Rb₂I₂BrCl (Cm, No. 8), periodic 1/1 multilayer by GGA-PBEsol → K0 10 GPa
CaSO₄ (calcium sulfate) (I4₁/amd, No. 141) by GGA-PBEsol → K0 78 GPa; vs experiment: CaSO4 (anhydrite, Cmcm): bulk modulus 56.1 GPa